First-principles data

Crystal	Space group	Case	Method	Remark	Density of electronic states g(E) within roughly 0.4 eV on either side of the Fermi level [states/eV per atom]
tetragonal GaRh$_{9}$W$_{2}$	P4/mmm	In$_\text{Ga}$, 1-in-4 replacement	DFT-HSE06	-	0.420
orthorhombic ZrI$_{2}$Cl	Ama2	Ta$_\text{Zr}$, 1-in-8 replacement	rVV10	doubtful	0.566